Calculations on zirconium(IV) chloride (P2/c) (-4.5% uniaxial strain along [010]) with LDA (remark: doubtful) yield a hole eff. mass (directional harmonic avg.) of 1.607 m_0.

Calculations on In<sub>2</sub>GaAl<sub>3</sub>N<sub>6</sub> (Cm) (+4.5% shear strain between [100] and [010]) with PBEsol (remark: doubtful) yield a hole eff. mass (directional harmonic avg.) of 1.143 m_0.

Calculations on ZnCdCu4Si2Se8 (Pm) with PBE yield a hole eff. mass (directional harmonic avg.) of 0.228 m_0.

Calculations on perovskite SrTaNO<sub>2</sub> (I4/mcm) (+1.2% biaxial strain in the (001) plane) with PBEsol yield a hole eff. mass (directional harmonic avg.) of 0.362 m_0, an E<sub>strain</sub> of 3.870 meV per atom and an average in-plane normal stress (+ tensile, − compressive) of 4.218 GPa.

Calculations on manganese dibromide (C2/m) (+1.6% biaxial strain in the (001) plane) with r2SCAN+rVV10 (remark: doubtful) yield a hole eff. mass (directional harmonic avg.) of 1.386 m_0.

Calculations on cuprous aluminum chloride (P2/m) (-2.4% uniaxial strain along [100]) with LDA (remark: doubtful) yield a hole eff. mass (directional harmonic avg.) of 4.101 m_0.

Calculations on ScGaO<sub>3</sub> (P6<sub>3</sub>/mmc) with PBEsol yield a hole eff. mass (directional harmonic avg.) of 1.074 m_0.

With r2SCAN, we obtain for ordered Mg<sub>0.8</sub>Cd<sub>0.2</sub>S (R3m) a hole eff. mass (directional harmonic avg.) of 0.662 m_0.

Calculations on Pb<sub>2</sub>TiSnO<sub>6</sub> (P4mm) with LDA+U yield a hole eff. mass (directional harmonic avg.) of 0.668 m_0.

With PBE+D3(BJ), we obtain for indium telluride chloride (P6<sub>3</sub>mc) a hole eff. mass (directional harmonic avg.) of 0.368 m_0.

With PBE, we obtain for BaPSe<sub>3</sub> (P2<sub>1</sub>/c) (remark: doubtful) a hole eff. mass (directional harmonic avg.) of 1.038 m_0.

With PBE, we obtain for ordered Hf<sub>0.75</sub>Ti<sub>0.25</sub>Se<sub>2</sub> (Pmm2) (remark: doubtful: the gap is so narrow that the bands may be inverted) a hole eff. mass (directional harmonic avg.) of 0.270 m_0.

Calculations on SrCaHf<sub>2</sub>O<sub>6</sub> (Pmm2) with PBEsol (remark: doubtful) yield a hole eff. mass (directional harmonic avg.) of 1.753 m_0.

With LDA, we obtain for SiGe (P3m1) a hole eff. mass (directional harmonic avg.) of 0.168 m_0.

With PBE, we obtain for silicon dioxide (Pna2<sub>1</sub>) (-1.5% biaxial strain in the (001) plane) (remark: doubtful) a hole eff. mass (directional harmonic avg.) of 3.945 m_0.

Calculations on ZrSiC2 (P3m1) (P3m1 order with 38% unlike pairs) with PBEsol yield a hole eff. mass (directional harmonic avg.) of 0.459 m_0 and a relative energy E<sub>rel</sub> (reference: P63mc ordering) of -37.68 meV per atom.